ullmannite-type IrSbSe (space group P213) by vdW-DF-cx (remark: doubtful: it includes the strain energy of another functional's geometry) -> energy of formation -0.45 eV/atom
Sn6SSe5 (space group C2/m) by PET-OMat-S (machine-learned potential) -> energy of formation -0.43 eV/atom
CoWGe (space group P-62m, no. 189) by MACE-MPA-0 (machine-learned potential) -> energy of formation 0.01 eV/atom
Mn9Fe3Co2Ge2 (space group Pm) by DFT-PBEsol (remark: doubtful) -> energy of formation 0.01 eV/atom
CaBiSe2Br (space group C2/m) by DFT-r2SCAN -> energy of formation -1.38 eV/atom
Ir3PtCu4 (space group C2/m) by SCAN+rVV10 (remark: doubtful: it includes the strain energy of another functional's geometry) -> energy of formation 0.16 eV/atom
Hf2Pt3 (space group I4/mmm) by DFT-PBEsol -> energy of formation -1.09 eV/atom
Pt3TeS4Se (space group R3, no. 146), nanosheet, 1L by rMS-RPBEl (remark: doubtful: it includes the strain energy of another functional's geometry) -> energy of formation -0.30 eV/atom
AlGa5N3Sb3 (space group Cm, no. 8) by DFT-HSE06 -> energy of formation -0.10 eV/atom
Al2Ga2Se3S2 (space group Cm) by AM05 (remark: doubtful: it includes the strain energy of another functional's geometry) -> energy of formation -0.60 eV/atom
Fe3GaN4 (space group P-43m, no. 215) by MACE-MPA-0 (machine-learned potential) -> energy of formation 0.01 eV/atom
La4Zr3TiSi4 (space group I-42m) by PET-OMAD-S (machine-learned potential) -> energy of formation -0.59 eV/atom